First-principles data

compound, space group, case, method, result
Fe₄AlLiSe₈, F4̄3m, same cell size and shape as LiAlCo₄Se₈, GGA-PBEsol, magnetic moment 0.29 μB per atom
Pt4PdNi3Si8, Pm, -2.4% biaxial strain in the (001) plane, MACE-MPA-0 (machine-learned potential), atomic volume 13.8 Å³ per atom